{"compound": "InTaSe2", "space_group": "P-6m2", "method": "r2SCAN", "remark": "metallic, and in good metals electrons carry most of the heat", "B/G": 2.08, "speed of sound (longitudinal) [km s⁻¹]": 3.20, "transverse wave speed cT [km s⁻¹]": 1.73, "vm [km s⁻¹]": 1.93, "θ_Debye [K]": 200, "theoretical minimum κL [W/m-K]": 0.45}